First-principles data

Fe2CoPd (P4/mmm, No. 123), (110) facet, 7.6 Å film by revPBE -> density of states within about 0.2 eV of the Fermi energy 0.837 states/eV per atom, max. atomic spin moment ms 3.054 μB
NbC (F-43m) by WC -> density of states within about 0.2 eV of the Fermi energy 0.493 states/eV per atom, ⟨vF⟩ 5.389 10⁵ m/s
MnVP2 (Pmn21, No. 31), (100) facet, 9.2 Å film by PBEsol (remark: doubtful) -> density of states within about 0.2 eV of the Fermi energy 0.856 states/eV per atom
WGeSi (I4mm) by r2SCAN+SOC -> density of states within about 0.2 eV of the Fermi energy 0.107 states/eV per atom